crystal; space group; case; functional; remark; result
aqueous cleavage of the Si-O bond of Si-OH at a bridgehead of the cage Si(OSiH2O)3SiH (a cluster model of SiO2) by acid hydrolysis with H3O⁺; -; 3 extra explicit H2O, [etchant] = 1 M, associative pathway; PBE0-D3(BJ)/SMD//B3LYP-D4; "this method missed its lab check; probably too high, as the hydronium must stay beside the bond"; "relative Gibbs energy of the pre-reactive complex (25 °C, separated reactants as zero) 30.6 kJ mol⁻¹; relative Gibbs energy of the intermediate adduct (25 °C, separated reactants taken as zero) 85.1 kJ mol⁻¹; G_rel of the product complex (25 °C, reference: infinitely separated reactants) 35.7 kJ mol⁻¹"
F-covered Ag(100) at a coverage of 3.0 F atoms/nm², starting from the clean surface; -; reaction 1/2 F2(g) → F(surface), lateral cell area of 1.33 nm²; RPBE//r2SCAN+rVV10; r2SCAN+rVV10 missed its lab check; "integral reaction energy at this coverage, averaged from zero coverage -2.33 eV; mean energy change of the reaction on going from 0.8 nm⁻² to this coverage -2.34 eV"
SiO2 on Si3N4; -; "N atom (bonded to 1 B at 1.50 Å and 2 Si at 1.75 to 1.78 Å; bonded to the added B; 5.2 Å into the amorphous Si3N4 from the interface) at a Si dangling bond (backed by three N) with B in place of the Si (charge 0; 6.6 Å into the amorphous Si3N4 from the interface) in a stack"; PBEsol ΔSCF on HSE06 geometries; "atoms' shifts narrowly missed their lab check; one small model of the interface"; "ΔBE(N 1s) vs. the interior mean of defect-free amorphous Si3N4 0.26 eV; initial-state contribution to the N 1s core-level shift relative to the mean line position inside defect-free amorphous Si3N4 0.25 eV; final-state term in ΔEB(N 1s), taking the interior mean of the defect-free amorphous Si3N4 as zero 0.01 eV"
aqueous cleavage of the Si-C bond of SiF3-CH2SiH3 (a cluster model of SiC or SiCO) by water (helped by ethylenediamine); -; 3 extra explicit H2O, [etchant] = 1 M, associative pathway; ωB97M-V/SMD//B3LYP-D4; this method missed its lab check; G_rel of the product complex (25 °C, reference: infinitely separated reactants) -118.8 kJ mol⁻¹
amorphous oxide of In and Zn in the atomic ratio 1:2; -; "13 non-hydroxyl O atoms (those within 4 Å of the defect) at interstitial H (charge +1; as a hydroxyl; nearest metals Zn at 2.4 Å, Zn at 2.5 Å, In at 2.7 Å, In at 2.7 Å and Zn at 3.0 Å)"; r2SCAN meta-GGA; "not checked against measurements; a learned potential made the glass; without the cell's charged background, about 0.2 eV higher per unit of positive charge"; site-averaged initial-state O 1s CLBE shift relative to the same sites without the defect 0.04 eV
dissociation of adsorbed Si2H6 into adsorbed SiH3SiH2 and H on the Si/Ti-terminated Ti5Si3(0001) surface; -; -; optB88-vdW//rev-vdW-DF2; "not checked against measurements; the program warned about an electronic state"; reaction energy for separately adsorbed reactants and products -1.38 eV
outward diffusion of F at the Ni/Si-terminated NiSi(111) surface; -; axes b < a < c, 1.3 F atoms/nm², from its most stable site up to 2.15 Å deep to that on the surface; BEEF-vdW on rescaled rev-vdW-DF2 geometries; "not checked against measurements; a host atom moved far off its site; metastable, as a structure with a displaced host atom lies lower; a whole plane shifted sideways, so it may depend on the slab's size; a lower minimum on the inner side makes the barrier from there higher; the saddle leads to a state with a displaced host atom; not the effective barrier, as the route passes a lower minimum that would trap the atom"; ETS − EIS without zero-point energy -0.01 eV
monoclinic Ga2O3; -; Mg on the Ga site complexed with Si on the Ga site (MgGa–SiGa), charge +1, spin 1/2, on the Ga site with 4 O at a mean 1.84 Å and the Ga site with 6 O at a mean 2.00 Å, about C1 symmetry, nucleus: O with 2 Ga at 1.92 to 2.09 Å and 1 Mg at 2.14 Å, with the most spin; r2SCAN on HSE06 geometries; -; "eQV_zz/h at the ¹⁷O nucleus -11.4 MHz; N↑ − N↓ in the atom's Voronoi cell 0.742 electrons"
Al2SiO5/GaN(0001) interface with a nearby oxygen vacancy; -; in a-Al2SiO5, 0.8 Å from interface 1 with the Ga face (0001) of GaN, bonded to 2 Al and 1 Ga; HISS; "one site in one model; a lower structure may be missing; the same calculation in HSE06 missed its lab check"; +2/+1 trap level above the GaN valence band edge 2.94 eV
bare GaAs(111)B-(2×2); -; reaction Zn(C2H5)2(g) → ZnC2H5* + C2H5* (dissociative adsorption) at two atoms of one trimer (bare As and bare As), 1.66 nm² slab cell; r2SCAN+rVV10; -; "ZPE shift of the forward reaction barrier, from the adsorbed state -0.02 eV; ZPE(TS) − ZPE(separated reactants) 0.00 eV; zero-point vibrational contribution to ΔE_ads in the pre-reaction state 0.02 eV; ZPE contribution to the overall reaction energy, from the separated reactants to the product 0.06 eV"
substitutional Pd on the Ru site in amorphous Ru72B28; -; unweighted average over sites; RPBE on r2SCAN geometries; "not checked against measurements; a learned potential made the glass; sites were chosen for an easy hop of the host's atom"; hopping barrier to a neighbouring vacant Ru site 0.51 eV
polar orthorhombic (Pca21) Hf0.5Zr0.5O2 with Tm on 12.5% of the cation sites and compensating vacancies on 3.12% of the O sites; -; stress-free, one quasi-random Hf14Zr14Tm4O62 cell, uniform polarization reversal with oxygen crossing the cation planes, through Pbcm; r2SCAN+rVV10; -; "anion switching displacement relative to the cations (mean) 0.771 Å; effective charge of an anion over its travel -2.01 e"
ZrN; Fm-3m, no. 225; interstitial Sb atom (Sb_{i}); PBEsol on r2SCAN geometries; "not checked against measurements; it pushes an atom of N off its site"; dissolution energy of Sb, referenced to bulk Sb 12.24 eV
reaction Ru(CH2CHCHCH2)(PhEt)* → Ru(CH2CHCHCH2)* + PhEt* on Ru(10-11); -; PhEt: ethylbenzene; optB88-vdW//rev-vdW-DF2; "the same calculation in rev-vdW-DF2 missed its lab check; an adsorbate's ring lies on the surface, and has nearly left its metal"; Ea from the adsorbed reactant 0.18 eV
amorphous indium gallium zinc oxide with an atomic ratio of In:Ga:Zn = 2:1:3; -; "In atom (bonded to 5 O; 2.60 Å from the defect) at two interstitial H from a split H2 (charge 0; as one H on metal and a hydroxyl; the metals nearest to either H are Zn at 1.7 Å, Zn at 1.8 Å, Zn at 2.2 Å, In at 2.6 Å and In at 2.8 Å)"; r2SCAN meta-GGA; "not checked against measurements; a learned potential made the glass; with the core hole its sign may differ"; "initial-state In 1s core-level binding energy shift relative to the In average in the defect-free film 0.20 eV; initial-state contribution to the In 1s binding energy shift, referenced to the same atom with no defect present 0.33 eV"
reaction HCOOH* → HCO* + OH* on Ir(211) precovered with 1.6 hfac per nm²; -; 1.82 nm² cell, hfac: hexafluoroacetylacetonate; RPBE//rev-vdW-DF2; "the barrier may be too high, as the path starts above the reactants' lowest state; the clean surface's cell may differ in width"; change in transition-state energy from the clean surface, with both energies relative to the gas 0.36 eV
atomic F adsorbed on Al-terminated NiAl(100); -; -; r2SCAN+rVV10//rev-vdW-DF2; the same calculation in rev-vdW-DF2 missed its lab check on binding energies; "harmonic free energy of adsorption at 10 Pa and 200 °C -4.98 eV; harmonic free energy of adsorption at 10 Pa and 300 °C -4.78 eV; harmonic free energy of adsorption at 10 Pa and 400 °C -4.57 eV"
amorphous oxide of In and Zn in the atomic ratio 1:5; -; O atom (bonded to 4 Zn at 1.89 to 2.02 Å), defect-free quenched configuration #3; r2SCAN meta-GGA; "such values missed their lab check; a learned potential made the glass"; "C_Q(¹⁷O) 1.44 MHz; asymmetry parameter η of the electric field gradient tensor 0.86"
reaction Al(CH3CH(CH2)CH3)2(dmap)* → Al(CH3CH(CH2)CH3)2* + dmap* on Al/Cu-terminated θ-CuAl2(101); -; dmap: 1-dimethylamino-2-propoxide; RPBE//rev-vdW-DF2; "the surface itself rearranges; DFT didn't follow the whole path"; "Ea from the adsorbed reactant 1.13 eV; transition-state level on the energy profile, with the gas-phase reactant as zero 1.20 eV"
amorphous oxide of In and Ga in the atomic ratio 1:5; -; "O atom (bonded to 1 In and 2 Ga; 3.72 Å from the defect) at an O vacancy with one H 3.0 Å away (charge -1; as H on metal; the missing O was bonded to 3 Ga; the metals nearest to the vacant site are Ga at 1.4 Å, Ga at 1.7 Å, Ga at 2.2 Å, Ga at 3.5 Å and Ga at 3.5 Å)"; r2SCAN meta-GGA; "such values missed their lab check; a learned potential made the glass; metals trap two of the electrons, and in HSE06 such forms are almost never as stable as charge +1; includes a lasting rearrangement of the glass"; "C_Q(¹⁷O) 4.16 MHz; asymmetry parameter η of the electric field gradient tensor 0.36"
polar orthorhombic (Pca21) Hf0.5Zr0.5O2 with Lu on 6.25% of the cation sites and compensating vacancies on 1.56% of the O sites; -; clamped to the polar phase's (111) plane at 0% biaxial strain, in its own lowest orientation, one quasi-random Hf15Zr15Lu2O63 cell; r2SCAN meta-GGA; not checked against measurements; film energy relative to the polar orthorhombic phase (Pca2_1) film 0.0 meV per formula unit
MoN; Pnma; Cl migration by the interstitial mechanism, at rest Cl takes a site of N and pushes that atom out, in the fastest direction, along [010], under 1 bar each of HCl and H2, as if the solution stayed dilute and no compound formed; r2SCAN + harmonic transition-state theory; "not checked against measurements; the defect's cell may have distorted, which slightly raises its energy; the small cell strains the interstitial, raising its energy; the small cell strains the saddle, raising its energy; an unconverged hop may be higher; a lower path may have been missed"; "base-10 logarithm of the permeability in atoms per meter per second at 100 °C -141.1; base-10 logarithm of the permeability in atoms per meter per second at 400 °C -70.8; base-10 logarithm of the permeability in atoms per meter per second at 800 °C -38.1"
P42/nmc-phase ZrO2 whose cation sites are 6.25% La and whose anion sites are 3.12% Cl; -; cell and ions relaxed to zero stress, single Zr30La2O62Cl2 SQS cell; DFT (PBEsol); "not checked against measurements; the tetragonal cell is distorted, and is tetragonal only on average"; "min(apc, bpc, cpc) 5.146 Å; intermediate pseudocubic lattice constant 5.190 Å; longest pseudocubic lattice parameter 5.247 Å"
the intermediate in the aqueous cleavage of the Si-C bond of Si(OH)3-CH3 (a cluster model of a low-k organosilicate) by HF; -; "2 further explicit waters, etchant at 1 mol/L, associative path; at this point: adduct"; ωB97M-V/SMD//B3LYP-D4; -; "Wiberg bond order between the central Si and the leaving C 0.76; intrinsic atomic orbital (IAO) charge on the Si center 1.83 e; IAO partial charge of the leaving carbon atom -0.93 e; Wiberg bond index of the newly formed Si–F bond 0.45"